Simulation summary

According to HSE, a neutral K vacancy in KCuH2 (space group I-42d) (32-atom cell, from the pure elements) (remark: doubtful: it includes the strain energy of another functional's geometry) has a formation enthalpy of 1.76 eV.

At the GGA-PBEsol level, Ba3MoO6 (space group #148) shows an elastic modulus C44 of 17.19 GPa, a Poisson's ratio (Hill) of 0.382, an aggregate compressional wave velocity V_P of 4.598 km/s, an aggregate shear-wave velocity V_S of 2.007 km/s and a Debye temperature from elastic constants of 257.8 K.

According to sX-LDA, CsInBr2 (space group #15) has a calculated electronic band gap of 2.52 eV.

At the HSE level, neutral antisite boron on the nickel sublattice (12-fold site) in Fe3Ni20B6 (space group #225) (supercell size: 29 atoms) shows a net spin magnetic moment per cell of 20.74 Bohr magnetons and a largest on-site spin moment of 3.696 Bohr magnetons.

At the r²SCAN level, a strontium-for-barium substitution in Ba4Ca5 (space group #139) (substituted fraction x = 1/12) shows a lattice constant a of 12.42 Å, a cell parameter along the c axis of 6.147 Å, an average bond length at the dopant site (12 nearest neighbors) of 4.238 Å and a relative change in mean atomic volume of -0.679 %.

According to MS-B86bl, a neutral copper self-interstitial in Au5Ag2Cu (space group #12) (32-site supercell, all Δμ = 0 relative to the elemental phases) (remark: doubtful: it includes the strain energy of another functional's geometry) has a formation enthalpy of 1.58 eV.

According to r²SCAN-L, a cadmium-for-palladium substitution in La2PdAgSb4 (space group #115) (substituted fraction x = 1/4) has a DOS within ~0.4 eV of E_F of 0.433 states/eV per atom.

According to HSE, the Hg2SSe (110) surface (space group #122) (slab thickness = 10.6 Å) has a calculated min. direct gap of 1.129 eV.

At the r²SCAN+SOC level, the (110) surface of CaY2Au3 (space group P4/mmm) (10.1 Å film) shows a vacuum work function of 3.17 eV.

According to r²SCAN, Cd substituting for Bi in Bi2Fe4O9 (space group Pbam) (1 in 4) (remark: not the ground state) has a substitution energy E_sub of 1.64 eV.

According to r²SCAN, HgZnCdSSe2 (space group P1) has a B_0 of 58 GPa.

According to GGA-PBEsol, Sc4Pt2AuAg (space group #166) has a min. optical phonon freq. at Γ (imag. as negative) of 40.16 cm⁻¹.

At the TASK level, a neutral nickel vacancy (site 1 of 3) in Y2Ni4ZnAs3 (space group #115) (supercell size: 30 atoms) shows a DOS within ~0.4 eV of E_F of 0.475 states/eV per atom.

According to optPBE-vdW, a tin-for-molybdenum substitution in cubic perovskite BaMoO3 (space group #221) (substituted fraction x = 1/8) has a DOS within ~0.4 eV of E_F of 0.381 states/eV per atom.

At the GGA-PBEsol level, the Mn2Sn3O8 (110) surface (space group #12) (slab thickness = 10.5 Å) shows a total magnetic moment per atom of 0.76 μB/atom.

According to SevenNet-l3i5 (machine-learned potential), As substituting for Si (site 2 of 3) in MoNi2Si3 (space group R3m) (1 in 12) has a substitution energy E_sub of 0.57 eV.